{"compound": "the reaction W(CH3)6(g) + 4 SiH3Cl(g) → WSi2(s) + 2 SiCl2(g) + 6 H2(g) + 6 CH3(g)", "method": "ωB97M-V with measured sublimation enthalpies and rev-vdW-DF2's formation energy of the solid", "remark": "this method missed its lab check", "reaction enthalpy at 298 K [eV]": 7.81}
{"compound": "the reaction 3/2 [RhCl3]2(g) + 17/2 SiH3N(CH3)2(g) → Rh3Si4(s) + 17/2 HN(CH3)2(g) + 9/2 SiCl2(g) + 17/2 H2(g)", "method": "ωB97M-V with measured sublimation enthalpies and rev-vdW-DF2's formation energy of the solid", "remark": "this method missed its lab check", "reaction enthalpy at 298 K [eV]": -10.98}